First-principles data

r²SCAN+rVV10 run on Si(110), with one F on each top Si atom, etch step (*Si)(*SiF)SiF2 + F(g) → (*Si)SiF3 + *SiF• (F• breaking the Si-Si chain bond; once the site has reacted with 1 F2), 1.25 nm² cell (remark: its k-points omit Γ, so the gap may be too wide) finished: E_HOMO − E_vac of the slab before reaction = -7.08 eV, energy of the lowest unoccupied state of the initial slab, referenced to vacuum = -5.07 eV, highest occupied energy level of the slab relative to vacuum after the reaction step and removal of any gaseous product = -6.09 eV, slab LUMO energy vs. vacuum after reaction, with any gas-phase product removed = -5.13 eV
r²SCAN+rVV10 run on (101)-oriented alpha-cristobalite SiO2 with a silanol number of 4.9 OH/nm2 (all single silanols), reaction O-SiF3* + H2O → O-SiF2(OH)* + HF (co-reactant's ligand exchange; following O-H* + SiF4 → O-SiF3* + HF; the grafted Si is bonded to one O of the surface), simulation box cross-sectional area: 1.63 nm2 finished: slab HOMO energy vs. vacuum after reaction (any gas-phase product removed) = -8.20 eV, E_LUMO of the reacted slab vs. vacuum (any gas-phase product removed) = -1.66 eV, change in outward dipole moment per cell from the pre-reaction to the post-reaction surface (any gaseous product removed) = -0.07 e Å